r2SCAN+rVV10 gives TiCl4 adsorbed on a full inhibitor layer of butanethiol (bound by BuSH + OH* → C4H9S* + H2O; 2.7 per nm²), less one molecule per cell, on amorphous TiO2 film surface with an areal OH density of 4.1/nm² (lateral cell area: 1.46 nm²) (remark: not checked against measurements; one patch of a glass that a learned potential made) a non-dissociative adsorption energy (negative if bound) of -1.53 eV. HSE06 predicts that an N vacancy near the interface of SiO2 on Si3N4 (1.1 Å into the amorphous Si3N4 from interface 2, at a site bonded to 3 Si) (remark: one site in one model; the defect moves or rebonds away from this site; this method missed its lab check) has a vertical trap level ET − EV(a-Si3N4) for charge 0 → -1 of 3.87 eV, a Franck-Condon shift in the final state of the 0 → -1 charge transition of 1.19 eV, a vertical trap level ET − EV(a-Si3N4) for charge -1 → 0 of 1.40 eV, a Franck-Condon shift in the final state of the -1 → 0 charge transition of 1.28 eV and a mass-weighted displacement ΔQ between charge states 0 and -1 of 2.7 amu^½ Å. PBEsol + defect scattering theory gives an aluminum interstitial in PtAl2 (Fm-3m) (remark: not checked against measurements) a Δρ0/c in the dilute limit of 2.82 μΩ cm per at.%. r2SCAN + transition-state theory with a kT/h prefactor predicts that threefold-coordinated Si atom bonded to two Si and one O, close to the SiO2/Si(001) interface (1.2 Å into the Si from interface 1, total charge 0, reaction: Si-H + HF → Si-F + H2) (remark: one path at one site in one model; not checked against measurements) has a log10 of the reverse-reaction rate per second with zero-point vibrational energy correction, 125 °C of -17.8 and a log10 of the reverse-reaction rate per second with zero-point vibrational energy correction, 400 °C of -5.0. r2SCAN with HSE06 band edges predicts that zinc at the niobium position in ferroelectric LiNbO3 (growth conditions chosen to minimise the dopant's formation energy, chemical potentials of -2.19 eV (Zn) and -7.72 eV (Nb) referenced to the elements) (remark: not checked against measurements) has an E_form at the VBM (q = +3) of 0.87 eV, an E_form at the VBM (q = +2) of 1.39 eV, an E_form at the VBM (q = +1) of 2.93 eV, an E_form at the VBM (q = 0) of 4.81 eV, an E_form at the VBM (q = -1) of 6.84 eV and an E_form at the VBM (q = -3) of 9.80 eV. rev-vdW-DF2 gives IrCl(CO)* on Al/Ir-terminated IrAl(110) an adsorbate net charge from Bader charge analysis of -1.21 e, an adsorbate-induced work function change, one adsorbate per 1.02 nm² of 0.32 eV and a highest-frequency harmonic mode of the adsorbate of 1963 cm^-1. r2SCAN+rVV10 predicts that a single F atom adsorbed on a suspended 2H-MoS2 monolayer (remark: not checked against measurements) has a formation enthalpy of the neutral defect with respect to F2(g) of -0.53 eV. rev-vdW-DF2 predicts that a (10-11) slab of WAl5 (P6322) (outer planes as cut: Al/Al/Al/Al at depths of 0.0/0.3/0.7/1.0 Å) (remark: not checked against measurements) has an electron work function of 4.34 eV. transition-state theory on rev-vdW-DF2//r2SCAN+rVV10 gives the reaction O-Ta(NtBu)(NEt2)2* + H2O → O-Ta(NtBu)(NEt2)(OH)* + HNEt2 (co-reactant's ligand exchange; following O-H* + Ta(NtBu)(NEt2)3 → O-Ta(NtBu)(NEt2)2* + HNEt2; the grafted Ta is bonded to two O of the surface) on amorphous InGaZnO4 with 6.9 OH per nm² (1.16 nm² cell) (remark: r2SCAN+rVV10 missed its lab check on barriers; a higher saddle may lie on the way; one patch of a glass that a learned potential made; the reference surface relaxed to a lower form) a log10 of the reaction rate per free site in s⁻¹ from the gas at 1 Torr and 200 °C of 3.0, a log10 of the reaction rate per free site in s⁻¹ from the gas at 1 Torr and 300 °C of 2.8, a log10 of the reaction rate per free site in s⁻¹ from the gas at 1 Torr and 400 °C of 2.7, a log10(k/s⁻¹) from the adsorbed state at 100 °C of 2.8, a log10(k/s⁻¹) from the adsorbed state at 200 °C of 4.9 and a log10(k/s⁻¹) from the adsorbed state at 300 °C of 6.3. rev-vdW-DF2 gives CO adsorbed on Al/Ni-terminated NiAl(110) precovered with 4.3 CO per nm² (simulation cell of 0.94 nm² in the surface plane) a smallest bond length between C of the adsorbate and Ni of the surface of 1.76 Å and an intramolecular C–O bond length of the adsorbed species of 1.16 Å. transition-state theory on optB88-vdW//r2SCAN+rVV10 (no better than guessing on published processes) gives the initial uptake of Hf(NO3)4 after the inhibitor butanethiol (100 Pa; a full layer wherever it stays) on pair of bare Cu(111) and, as its reference, amorphous SiO2 with 4.1 OH/nm² (precursor partial pressure 10 Pa) (remark: r2SCAN+rVV10 missed its lab check on sticking probabilities; first steps on ideal surfaces, not a film's selectivity; one patch of a glass that a learned potential made; the limits are for a further step that takes 1 s or no time; the slab has a lower form; this approach missed its lab check on selectivity; uptake on Cu(111) may be too high) a lower limit of the common logarithm of the Cu(111)-to-SiO2 uptake-rate ratio at 150 °C of -22.9 and an upper bound on log10 of the uptake-rate ratio, Cu(111) to SiO2, at 150 °C of -21.5. ωB97X-D3(BJ) predicts that gaseous GaO(OH) (name: hydroxooxogallium) has a net Hirshfeld charge on the Ga atom of 0.69 e, a charge from Hirshfeld population analysis on the lone O bound to the central Ga of -0.51 e and a Hirshfeld charge of the hydroxo ligand of -0.18 e. PBEsol + Boltzmann transport with a constant mean free path predicts that tetragonal YC2 (crystal structure from r2SCAN) (remark: the same calculation in r2SCAN missed its lab check) has a 1/(e·abs(mean RH)) at 295 K of 1.97 ×10²² cm⁻³ and a ratio of Hall mobility to mean free path (in nm) at 295 K of 3.04 cm2/V·s. GGA-PBEsol gives fluorine at the nitrogen position in zincblende BN (defect charge of +2) a distance between F and its 4 nearest B neighbours of 1.80 Å and a longitudinal force constant ΦL(F–B) for the 4 B atoms nearest to F of -4.5 eV/Å². RPBE//r2SCAN+rVV10 predicts that the reaction Ga(Me2amd)3* → Ga vacancy + Ga(Me2amd)3(g) (Me2amd = N,N'-dimethylacetamidinate) at a top Ga atom (originally bonded to 3 F and 2 O) on fluorinated β-Ga2O3(010) with 11.6×10¹⁴ F/cm² (lateral cell area of 1.37 nm²) (remark: not checked against measurements; a state is an ion pair, not a neutral adsorbed molecule; a state may be metastable; the surface is metastable, as it has a lower form) has an energy change on desorption of the etch product of 1.74 eV. ωB97M(2) with measured sublimation enthalpies predicts that the reaction Ir(CH2CHCHCH2)Cp(g) + 47/2 O3(g) → Ir(s) + 9 CO2(g) + 47/2 O2(g) + 11/2 H2O(g) (remark: the same calculation in ωB97M-V missed its lab check) has a change in enthalpy on reaction, ΔH, at 298 K of -95.18 eV.